DFT results

According to optB86b-vdW, ZrNb4 (C2/m) has a density of states N(E) averaged over approximately EF ± 0.2 eV of 1.596 states/eV per atom.
At the AM05 level, rhombohedral MgLuPd4In2 (R-3m) (ε = +1.5% along [0001], all other strain components zero) shows a density of states N(E) averaged over approximately EF ± 0.2 eV of 0.374 states/eV per atom.